We ran r2SCAN meta-GGA on an O atom (bonded to 2 In, 1 Ga and 1 Zn; 2.94 Å from the defect) at interstitial H (charge -1; as a hydroxyl; nearest metals Zn at 2.4 Å, Zn at 2.6 Å, In at 2.8 Å, In at 2.8 Å and In at 2.9 Å) in amorphous InGaZnO4 (remark: such values missed their lab check; a learned potential made the glass; it may ionize in a larger cell; metals trap two of the electrons, and in HSE06 such forms are almost never as stable as charge +1) and found that its electric quadrupole coupling constant C_Q of the O-17 nucleus is 1.73 MHz and its quadrupolar asymmetry parameter η$_{Q}$ is 0.49.